TASK gives Mg_Hf defect near the interface between amorphous HfO2 and the amorphous InGaZn4O7 beneath it (5-coordinated site (all O) in amorphous HfO2, 0.7 Å away from interface 1) (remark: one site in one model; a metastable level in HSE06; involves a charge at which the stack's own anions bond to each other; the same calculation in HSE06 missed its lab check) an E_t − E_v (+1/0), a-InGaZn4O7 of 0.11 eV and an E_t − E_v (0/-1), a-InGaZn4O7 of 0.75 eV.